triclinic Ag₇CuGa₈Se₈S₈ (P1, no. 1), (11-1) face / r²SCAN / surface energy 0.40 J/m2
monoclinic Pb₃Fe₂Te₂O₁₂ (Cc, no. 9), (11-1) face / r²SCAN / surface energy 0.64 J/m2
Fe8Ni (C2/m), (311) surface / r²SCAN / surface energy 2.51 J/m2
La2HgO2S2 (P42/nmc), (104) surface / r²SCAN / surface energy 0.47 J/m2
MgGa2SnAs4 (I-4), (121) surface / r2SCAN+rVV10 / surface energy 0.84 J/m2
orthorhombic YWN₂ (Pnma, no. 62), (101) face / r²SCAN / surface energy 2.07 J/m2
hexagonal YPt₂In (P6₃/mmc, no. 194), (10-10) face / r²SCAN / surface energy 1.38 J/m2
Zn3Al2S6 (C2), (10-2) surface / r²SCAN / surface energy 0.62 J/m2
monoclinic K₂TeBr₂Cl₄ (P2₁/c, no. 14), (102) face / r2SCAN+rVV10 / surface energy 0.21 J/m2
orthorhombic La₅Pb₂Sb (Pbam, no. 55), (010) face / r2SCAN+rVV10 / surface energy 0.93 J/m2
rhombohedral BaGdO₃ (R-3c, no. 167), (10-14) face / r²SCAN / surface energy 0.63 J/m2
Zn16Be16OTe31 (Imm2), (100) surface / r²SCAN / surface energy 0.38 J/m2